First-principles data

formula & space group & case & theory & result \\
\hline
trigonal TiPtS3Se & No. 156 & biaxial ε∥ = +1.6%, (0001) plane & rVV10 & lowest optical phonon at the zone centre (negative if imaginary) 33.18 cm⁻¹ \\
monoclinic CdSnSiO5 & No. 15 & -0.8% uniaxial deformation along [001] & r²SCAN & lowest optical phonon at the zone centre (negative if imaginary) 17.57 cm⁻¹; mean electronic relative permittivity 3.485; long-wavelength refractive index (mean over directions) 1.867 \\
rhombohedral In3Al2P2As3 & No. 160 & biaxial ε∥ = -0.5%, (0001) plane & GGA-PBEsol & lowest optical phonon at the zone centre (negative if imaginary) 34.28 cm⁻¹ \\
rhombohedral Be3Zn2SeTe4 & No. 160 & - & PET-OMAD-S (machine-learned potential) & lowest optical phonon at the zone centre (negative if imaginary) 38.06 cm⁻¹ \\